Computed values

| Crystal | Functional | Computed Eg (direct) [eV] | expt. |
|---|---|---|---|
| cubic perovskite lithium barium fluoride | GW (G0W0 from LDA) | 10.16 | band gap 9.8 eV |